Calculated properties

According to r2SCAN, hexagonal Mg2Ni12P7 [P-6, no. 174] has a formation energy from the elements of -0.58 eV/atom.

At the r2SCAN level, orthorhombic V2Rh3Si [Cmmm, no. 65] shows an electronic DOS at the Fermi energy of 0.45 per eV per atom.

At the r2SCAN shifted to the HSE06 gap level, BiAsO4 [I41/a] shows an ordinary refractive index at 589 nm of 2.22 and a refractive index at 589 nm for light polarized along c of 2.20. As measured, BiAsO4 (I41/a) has a refractive index of 2.2 (β, at 589 nm, only one index listed) and a refractive index of 2.2 (tetrarooseveltite, scheelite type, at 589 nm, mean index).

At the r2SCAN+rVV10 level, triclinic C10H7Br3N2O [P-1, no. 2] shows a shear modulus G of 6.0 GPa, a Young's modulus E of 15.6 GPa, a Poisson coefficient of 0.30, a mass per unit volume of 2.40 g/cm^3, a bulk modulus B of 12.9 GPa and a universal anisotropy index A^U of 2.0.

According to r2SCAN, Ni9Cu2Zn [P4/mmm] has an absolute value of the nuclear quadrupole coupling constant of zinc of 0.343 MHz and a frequency of the uppermost Zn NQR line of 0.103 MHz.

According to r2SCAN, Sc2Zn3 [Cmcm] has a ħω_p of 3.80 eV, a Fermi velocity vF (rms) of 4.15 ×10⁵ m/s, a ρλ of 15.4 ×10⁻¹⁶ Ω m², a plasma frequency along the direction where it is lowest of 1.65 eV, a largest principal plasma frequency of 5.32 eV and a ρλ product along the best axis of 8.81 ×10⁻¹⁶ Ω m².

According to r2SCAN + spin-orbit coupling, tetragonal Ag2MgTiSe4 [I-4, no. 82] has a spin splitting of the valence band of 29 meV and a CB spin splitting of 0.00 meV.

According to r2SCAN, tetragonal Zr10IrSb5 [I422, no. 97] (remark: metallic, and in good metals electrons carry most of the heat) has a Pugh ratio (K/G) of 2.20, a P-wave velocity VP of 4.95 km s⁻¹, a speed of sound (transverse waves) of 2.63 km s⁻¹, a mean sound speed of 2.94 km s⁻¹, a Debye temperature of 314 K and a minimum lattice thermal conductivity κ_min of 0.73 W m⁻¹ K⁻¹.

According to r2SCAN, Fe4Co [Fmmm] has an interband ε2 at 3 eV of 15 and an interband ε2 at 5 eV of 5.8.

At the r2SCAN level, Hf3ZnC2 [P63/mmc] shows a Vzz at the Zn nucleus of -12.7 ×10²¹ V/m², an EFG asymmetry parameter η at the Zn site of 0.00, an absolute value of the nuclear quadrupole coupling constant of zinc of 37.4 MHz, a frequency of the uppermost Zn NQR line of 11.2 MHz, a Vzz at the C nucleus of 0.37 ×10²¹ V/m² and an EFG asymmetry parameter η at the C site of 0.00.

At the r2SCAN level, eta-carbide-type Mo3Co3N shows a ħω_p of 1.81 eV, a Fermi velocity vF (rms) of 1.52 ×10⁵ m/s, a ρλ of 26.4 ×10⁻¹⁶ Ω m² and a transport spin polarisation of -35 %.

At the r2SCAN level, tetragonal Y3VPt12 [P4/mmm, no. 123] shows a mean Bader charge on yttrium atoms of 1.80 e, a mean Bader charge on vanadium atoms of 1.44 e and a mean Bader charge on platinum atoms of -0.57 e.